Simulation summary

| Compound | Symmetry | System | Functional | Remark | Δγ per 1% of sites (dilute random solution estimate) [mJ/m²] |
|---|---|---|---|---|---|
| copper | No. 225 | Ga_Cu at the ISF on the (111) plane | DFT (r2SCAN) | this method missed its lab check | -4.8 |